Q: What does r²SCAN give for monoclinic Y8PtIn2 (#12)?
A: The bulk modulus B is 54 GPa.

Task: estimate the r2SCAN+rVV10 result for MgTi8S16 (P-3m1).
Answer: bulk modulus B 49 GPa

Q: What does r2SCAN+rVV10 give for Sr9As4S15 (R3m)?
A: The bulk modulus B is 42 GPa.

Task: estimate the r²SCAN result for Sc2ZrNiAu2Al3 (Amm2).
Answer: bulk modulus B 126 GPa